First-principles data

AlCl3 on the diamond (100) (2×1) reconstructed surface with each dimer atom capped by one H (coverage 0.99 per nm², intact) was studied in RPBE-D3//r²SCAN+rVV10 (remark: not checked against measurements), where its E_ads (vs. ½ Al2Cl6) equals 0.14 eV.
The reaction GaCl(g) → GaCl* (adsorption of a growth species) on H-covered AlN(0001)-2×2 with N adatoms (1.00 nm² cell) was studied in ωB97M-V//r²SCAN+rVV10 (remark: not checked against measurements; a bond of the slab itself opens), where its E_ads (negative for exothermic adsorption) equals -1.12 eV.
Within RPBE-D3//r²SCAN+rVV10, BH3 adsorbed on hydroxylated monoclinic HfO2(-111), with 2.3 terminal OH and 2.3 bridging OH per nm² (coverage 0.76 per nm², intact) (remark: not checked against measurements) is found to have an E_ads (vs. ½ B2H6) of -0.70 eV.
Within r²SCAN+rVV10, AlMe3 adsorbed on GaN(10-10), with one F on each top Ga and one H on each top N (coverage 1.01 per nm², intact) (remark: not checked against measurements; at best metastable, as a reacted form is lower in r2SCAN+rVV10) is found to have an adsorption energy with respect to half a free trimethylaluminium dimer of -0.58 eV.
The reaction InCH3(g) → InCH3* (adsorption of a growth species) on clean GaAs(111)B-2×2 (1.66 nm² cell) was studied in ωB97M-V//r²SCAN+rVV10 (remark: not checked against measurements; a bond of the slab itself opens), where its E_ads (negative for exothermic adsorption) equals -1.72 eV.
Within HSE06-D3//r²SCAN+rVV10, AlCl3 adsorbed on H-terminated 4H-SiC(0001), with one H on each top Si atom (coverage 1.02 per nm², intact) (remark: not checked against measurements) is found to have an E_ads (vs. ½ Al2Cl6) of 0.04 eV.
Within rev-vdW-DF2//r²SCAN+rVV10, AlMe2Cl adsorbed on Ge(100)-(2×1), with one OH and one H on each dimer, and every OH on the same side of the row (coverage 0.78 per nm², intact) (remark: not checked against measurements) is found to have an E(adsorbate/surface) − E(surface) − ½E([AlMe2Cl]2) of -1.12 eV.
bare GaP(110) with adsorbed AlMe2Cl (coverage 0.80 per nm², intact) was studied in HSE06-D3//r²SCAN+rVV10 (remark: the same calculation in r2SCAN+rVV10 missed its lab check), where its E(adsorbate/surface) − E(surface) − ½E([AlMe2Cl]2) equals -1.30 eV.
AlMe3 adsorbed on a free monolayer of WS2 (coverage 0.72 per nm², intact) was studied in ωB97M-V//r²SCAN+rVV10 (remark: not checked against measurements), where its adsorption energy with respect to half a free trimethylaluminium dimer equals -0.13 eV.
an isolated H2O molecule on defect-free, free-standing hexagonal bilayer SiO2 was studied in HSE06-D3(BJ) on r²SCAN+rVV10 geometries (remark: r2SCAN+rVV10 missed its lab check on the few such cases measured), where its E_ads (physisorption, negative = bound) equals -0.148 eV and its relative energy ΔE at the minimum within the pore (free-gas reference) equals -0.21 eV.
BH3 precursor or reactant on an unpassivated monoclinic ZrO2(-111) surface (coverage 0.75 per nm², intact) was studied in HSE06-D3//r²SCAN+rVV10 (remark: not checked against measurements), where its E_ads (vs. ½ B2H6) equals -1.46 eV.
one Ne atom on free-standing pristine monolayer 1T-HfS2 was studied in HSE06-D3(BJ) on r²SCAN+rVV10 geometries (remark: r2SCAN+rVV10 missed its lab check on the few such cases measured), where its E_ads (physisorption, negative = bound) equals -0.039 eV.
one neon atom on defect-free free-standing hexagonal bilayer SiO2 was studied in RPBE-D3(0) on r²SCAN+rVV10 geometries (remark: r2SCAN+rVV10 missed its lab check on the few such cases measured), where its E_ads (physisorption, negative = bound) equals -0.036 eV and its relative energy ΔE at the minimum within the pore (free-gas reference) equals -0.027 eV.
atomic S on the Al/Ni-terminated NiAl(110) surface (1.4 S atoms/nm², most stable site) was studied in BEEF-vdW on rescaled rev-vdW-DF2 geometries (remark: the same calculation in rev-vdW-DF2 missed its lab check on pure metals), where its energy of adsorption per S atom from H2S gas with release of H2 gas (negative for an exothermic process) equals -1.52 eV.
Within RPBE-D3//r²SCAN+rVV10, AlCl3 adsorbed on fluorinated rutile SnO2(110), with 4.7 terminal F and 4.7 bridging F per nm² (coverage 0.78 per nm², intact) (remark: not checked against measurements; the gap nearly closes, so it's sensitive to the cell and method; depends on the slab's thickness; at best metastable, as a reacted form is lower in r2SCAN+rVV10) is found to have an E_ads (vs. ½ Al2Cl6) of -0.42 eV.
Within ωB97M-V//r²SCAN+rVV10, AlCl3 adsorbate on a clean TiO2(001) substrate (anatase phase) (coverage 0.78 per nm², intact) (remark: not checked against measurements; partly dissociated, with a bond stretched by over 18%; the real surface's reconstruction is left out; a bond of the surface opens) is found to have an E_ads (vs. ½ Al2Cl6) of -3.75 eV.
Within RPBE-D3//r²SCAN+rVV10, AlMe2Cl/Si(100)-(2×1):F with one F on each dimer atom (coverage 0.85 per nm², intact) (remark: not checked against measurements; at best metastable, as a reacted form is lower in r2SCAN+rVV10) is found to have an E(adsorbate/surface) − E(surface) − ½E([AlMe2Cl]2) of 0.04 eV.
Within rev-vdW-DF2, the surface-bound O atom on the Si-terminated IrSi(011) slab (axes b < a < c, 1.3 O atoms/nm², most stable site) (remark: this method missed its lab check on pure metals) is found to have an energy of adsorption per O atom from H2O gas with release of H2 gas (negative for an exothermic process) of 0.05 eV.
AlMe3 adsorbed on fluorinated bixbyite Y2O3(111), with 3.1 bridging F per nm² (coverage 0.52 per nm², intact) was studied in r²SCAN+rVV10 (remark: not checked against measurements), where its adsorption energy with respect to half a free trimethylaluminium dimer equals -2.00 eV.
Within rev-vdW-DF2 on r²SCAN+rVV10 geometries, a single Ar atom on freestanding pristine 1L h-BN (remark: r2SCAN+rVV10 missed its lab check on the few such cases measured) is found to have an E_ads (physisorption, negative = bound) of -0.090 eV.
Within rev-vdW-DF2//r²SCAN+rVV10, AlCl3 on the clean TiO2-terminated tetragonal SrTiO3(001) surface (coverage 0.83 per nm², intact) (remark: not checked against measurements; partly dissociated, with a bond stretched by over 18%; the real surface's reconstruction is left out) is found to have an E_ads (vs. ½ Al2Cl6) of -2.91 eV.
AlMe2Cl on the (100) face of bare Cu (coverage 0.99 per nm², intact) was studied in r²SCAN+rVV10 (remark: this method missed its lab check), where its E(adsorbate/surface) − E(surface) − ½E([AlMe2Cl]2) equals -0.82 eV.
Within ωB97M-V//r²SCAN+rVV10, AlMe3 adsorbed on β-Si3N4(0001) with 6.0 NH2 and 6.0 NH per nm² (coverage 0.67 per nm², intact) (remark: not checked against measurements) is found to have an adsorption energy with respect to half a free trimethylaluminium dimer of -0.97 eV.
one He atom on free-standing graphene with a ten-atom hole (two fused rings) whose 8 rim atoms each carry one H was studied in HSE06-D3(BJ) on r²SCAN+rVV10 geometries (remark: r2SCAN+rVV10 missed its lab check on the few such cases measured), where its E_ads (physisorption, negative = bound) equals -0.023 eV.
AlMe3 adsorbed on InP(100)-(2×2), ending in P dimers with one H each (coverage 0.72 per nm², intact) was studied in ωB97M-V//r²SCAN+rVV10 (remark: not checked against measurements; at best metastable, as a reacted form is lower in r2SCAN+rVV10), where its adsorption energy with respect to half a free trimethylaluminium dimer equals -0.65 eV.
AlCl3 adsorbed on amorphous Si2N2O with 1.7 NH2, 3.4 OH and 3.4 NH per nm² (coverage 0.85 per nm², intact) was studied in RPBE-D3//r²SCAN+rVV10 (remark: not checked against measurements; one small patch, and a learned potential made the glass; the surface is metastable, as it has a lower form; a bond of the surface opens), where its E_ads (vs. ½ Al2Cl6) equals -1.51 eV.
one HF molecule on free-standing monolayer h-BN with a triangular nine-atom hole (six B and three N) whose 9 rim atoms each carry one H was studied in RPBE-D3(0) on r²SCAN+rVV10 geometries (remark: r2SCAN+rVV10 missed its lab check on the few such cases measured), where its adsorption energy (in its physisorption well on the way in, negative if bound) equals -0.510 eV, its relative energy ΔE at the minimum within the pore (free-gas reference) equals -0.52 eV and its adsorption energy (in its physisorption well on the way out, negative if bound) equals -0.400 eV.
Within rev-vdW-DF2//r²SCAN+rVV10, AlMe3 adsorbed on Si0.5Ge0.5(100)-(2×1), with one H on each dimer atom (coverage 0.82 per nm², intact) (remark: not checked against measurements; one random arrangement of the alloy; at best metastable, as a reacted form is lower in r2SCAN+rVV10) is found to have an adsorption energy with respect to half a free trimethylaluminium dimer of -0.07 eV.
atomic H on the ferromagnetic Co(0001) surface (2.1 H atoms/nm², most stable site) was studied in r²SCAN+rVV10 on rescaled rev-vdW-DF2 geometries (remark: the same calculation in rev-vdW-DF2 missed its lab check on pure metals), where its chemisorption energy of hydrogen (reference: 0.5 H2 gas, exothermic negative) equals -0.60 eV.
Within r²SCAN+rVV10, one H2 molecule on free-standing pristine monolayer 1T-PtSe2 (remark: r2SCAN+rVV10 missed its lab check on the few such cases measured) is found to have an E_ads (physisorption, negative = bound) of -0.027 eV.
Within rev-vdW-DF2, atomic F on the Si-terminated tetragonal MoSi2(112) surface (1.2 F atoms/nm², most stable site) (remark: this method missed its lab check on pure metals) is found to have an adsorption energy (F taken from gaseous HF minus ½ H2, negative if exothermic) of -1.76 eV.
Within r²SCAN+rVV10, one Ar atom on free-standing monolayer 1H-MoS2 with O in place of one S of the upper face (remark: r2SCAN+rVV10 missed its lab check on the few such cases measured) is found to have an adsorption energy (in its physisorption well on the upper side, negative if bound) of -0.144 eV.